Computed values

Within r²SCAN, orthorhombic Pb3IrO7 (Cmcm, #63) is found to have an effective mass of electrons of 1.10 mₑ. monoclinic C12H8Cl2N4Pd (P21/c, #14) was studied in r2SCAN+rVV10, where its effective mass of electrons equals 5.00 mₑ. Within r²SCAN, trigonal LaPdCrO6 (P-31c, #163) is found to have an effective mass of electrons of 2.60 mₑ. Within r²SCAN, tetragonal RaWO4 (I41/a, #88) is found to have an effective mass of electrons of 2.20 mₑ. triclinic Ca3Co2Te2O12 (P1, #1) was studied in r2SCAN+U, where its effective mass of electrons equals 16.00 mₑ. orthorhombic La2FeN3 (Immm, #71) was studied in r²SCAN, where its effective mass of electrons equals 0.49 mₑ. monoclinic KLiCN2 (P2/c, #13) was studied in r²SCAN, where its effective mass of electrons equals 0.95 mₑ. cerussite (lead(II) carbonate) was studied in r²SCAN, where its effective mass of electrons equals 0.65 mₑ. cubic Lu2Pd2O7 (Fd-3m, #227) was studied in r²SCAN, where its effective mass of electrons equals 1.10 mₑ. triclinic C16H17BrClNO2 (P-1, #2) was studied in r2SCAN+rVV10, where its effective mass of electrons equals 3.90 mₑ. Within r2SCAN+rVV10, triclinic LuSe2Br2 (P-1, #2) is found to have an effective mass of electrons of 4.80 mₑ. Within r2SCAN+U, BiVSbO6 (C2/c) is found to have an effective mass of electrons of 2.30 mₑ. trigonal RbCoSbCl6 (P312, #149) was studied in r2SCAN+U+rVV10, where its effective mass of electrons equals 26.00 mₑ. Within r2SCAN+U, Mn3B7O13F (R3c) is found to have an effective mass of electrons of 0.92 mₑ. Within r²SCAN, orthorhombic zinc germanium dinitride is found to have an effective mass of electrons of 0.21 mₑ. monoclinic LiBa4W2N7 (P2/c, #13) was studied in r²SCAN, where its effective mass of electrons equals 1.30 mₑ.